{"formula": "monoclinic NbY2KO6", "sg": "C2/m, No. 12", "xc": "hybrid DFT (HSE06)", "average distance from the Y site to its first coordination shell [Å]": 2.374}